Formula, System, Functional, Remark, Result
an extra O atom in amorphous VN, "begun with parallel moments, in one cell, at the most stable site, with nearby atoms V 1.94, V 1.99, V 2.07, V 2.29 Å away, without zero-point energy", DFT-PBEsol, "not checked against measurements; the magnetic state may change with the impurity at a site; the glass itself settled at a site, which makes this unsure; a most stable site has a host atom moved to another place, and a lower one may have been missed; a learned potential made the glass", ΔE_sol per atom from triplet O₂(g) at the lowest-energy site -3.69 eV
an extra Ar atom in amorphous Ta36Si14N50, "in one cell, at the most stable site, with nearby atoms N 2.69, Ta 2.72, Ta 2.75, N 2.78, N 2.88, N 2.88, Ta 3.11, Ta 3.38 Å away, without zero-point energy", RPBE on rescaled r2SCAN geometries, "not checked against measurements; a most stable site has a host atom moved to another place, and a lower one may have been missed; a learned potential made the glass", "solution energy at the most stable site per atom, relative to Ar gas 2.42 eV"
one fluorine atom introduced into the amorphous Ta₅₀C₂₅N₂₅ structure, "averaged over supercells, no ZPE correction", RPBE on rescaled r2SCAN geometries, "not checked against measurements; a site's energy may be too low, if the glass itself settled; a most stable site has a host atom moved to another place, and a lower one may have been missed; the glass itself settled at a site, which makes this unsure; a learned potential made the glass", energy change per atom on dissolving from F₂ gas into the most stable site -3.22 eV
one oxygen atom introduced into the amorphous Ni₅₀Ta₅₀ structure, "single cell, most stable site, neighbours Ta 2.06, 2.10, 2.18, 2.20, 2.31 Å, no ZPE", RPBE on rescaled r2SCAN geometries, "not checked against measurements; the glass itself settled at a site, which makes this unsure; a most stable site has a host atom moved to another place, and a lower one may have been missed; a learned potential made the glass", ΔE_sol per atom from triplet O₂(g) at the lowest-energy site -3.44 eV
one oxygen atom introduced into the amorphous Mo₃₆Si₁₈N₄₆ structure, "in one cell, at the most stable site, with nearby atoms Si 1.67, Mo 2.14, Mo 2.16, Mo 2.46 Å away, without zero-point energy", DFT (r2SCAN), "not checked against measurements; a most stable site has a host atom moved to another place, and a lower one may have been missed; a learned potential made the glass", ΔE_sol per atom from triplet O₂(g) at the lowest-energy site -3.58 eV
an extra N atom in amorphous TiN, "in one cell, at the most stable site, with nearby atoms Ti 1.97, Ti 2.01, Ti 2.06, Ti 2.18, Ti 2.37 Å away, without zero-point energy", PBEsol on rescaled r2SCAN geometries, "not checked against measurements; a most stable site has a host atom moved to another place, and a lower one may have been missed; a learned potential made the glass", energy change per atom on dissolving from N₂ gas into the most stable site -2.35 eV